DFT results

formula, space group, system, theory, remark, result
BaTa2O6, P-31m, -, TASK, doubtful, CBM effective mass 6.09 m_e
NbNiCuAl, P6₃mc, -, DFT (r2SCAN), -, ρ_ph(300 K) in the ab plane 73.48 uOhm cm; phonon resistivity ρ_ph parallel to c at T = 300 K 80.03 uOhm cm; λ_ep 0.457; electron mean free path at 300 K 2.765 nm
Rb3KI4, Cmmm, -, DFT-PBEsol, -, CBM effective mass 0.32 m_e
ScAuO₂, P6₃/mmc, (0001)-plane biaxial strain: +1%, DFT (LDA), -, calculated electronic band gap 1.91 eV